Simulation summary

Formula & Space group & System & Functional & Compression modulus [GPa] \\
\hline
Li$_{2}$CaMgBr$_{6}$ & R3, rhombohedral & on the lattice of Li2CaMgCl6 & SevenNet-l3i5 (machine-learned potential) & 55 \\
Ir$_{6}$Cu$_{3}$AlIn$_{2}$ & C2/m, monoclinic & - & DFT (r2SCAN) & 218 \\
BaFeCoO$_{6}$ & P312, trigonal & at 1.5 GPa & hybrid DFT (HSE06) & 112 \\
SrTlO$_{6}$Br & P312, trigonal & - & DFT-LDA & 93 \\